Simulation summary

Within PBEsol on r²SCAN+rVV10 geometries, a substrate-free ZrO2 film 6 cation layers thick, cut parallel to the (101) plane of the tetragonal P42/nmc crystal (indexed on a 3.6 × 3.6 × 5.2 Å cell, with 2 H2O taken up on each face, doped with 1 Al for Zr and 1 interstitial H per 45 Å² cell, dopants in the second cation layer) (remark: not checked against measurements) is found to have a dissolution energy of aluminium from α-alumina and H2O, with monoclinic ZrO2 as by-product of 0.461 eV per Al.
a substrate-free TiO2 film (tetragonal rutile, P42/mnm) with (110) orientation and 6 layers of cations (p(2×1), clean surfaces, 1 substitutional Al at Ti sites with 1 F at O sites per 38 Å² cell, dopants in the middle of the film) was studied in LDA on r²SCAN+rVV10 geometries (remark: not checked against measurements), where its solution energy (taking up corundum and HF and giving off rutile TiO2 and H2O) equals -0.425 eV per Al and its absolute change on doping in the vacuum-level difference between the two faces equals 0.20 eV.
a free-standing (111) film of 6 cation layers cut from monoclinic (P21/c) HfO2 (bare, doped with 2 Al for Hf and 1 O vacancy per 49 Å² cell, dopants in the middle layers) was studied in PBEsol on r²SCAN+rVV10 geometries (remark: not checked against measurements), where its dissolution energy of α-Al₂O₃ in the host, with monoclinic HfO2 expelled equals 1.479 eV per Al and its absolute change on doping in the vacuum-level difference between the two faces equals 0.44 eV.
Within one-shot HSE06 on r²SCAN+rVV10 orbitals and geometries, a free-standing (0001) film of 6 cation layers cut from hexagonal (P-3m1) La2O3 (indexed on a 3.9 × 3.9 × 6.1 Å cell, 2×2 cell, bare, doped with 1 Al for La per 53 Å² cell, dopants in the outermost cation layer) (remark: not checked against measurements; includes a lasting rearrangement of the host) is found to have a solution energy (taking up corundum and giving off hexagonal La2O3) of 0.618 eV per Al.